First-principles data

formula	system	theory	remark	result
N on Si's site near the interface of pseudomorphic Si0.75Ge0.25 on Si(001)	z = 7.9 Å into Si0.75Ge0.25, with z = 0 at interface 1, site surrounded by 1 Ge and 3 Si nearest neighbours	HSE06	one site in one model	total spin magnetic moment (q = +1) 0.00 μB; shortest bond distance from the N atom, to a neighbouring Si, charge state +1 1.960 Å; atomic charge of N in the intrinsic atomic orbital basis, charge state +1 -0.79 e
supported Bi_6 cluster on 1L PtSe2 (1T polytype)	no chemical reaction with the support	PBEsol	the same calculation in r2SCAN+rVV10 missed its lab check	energy of the heaped or upright form relative to the flat-lying form -2.04 eV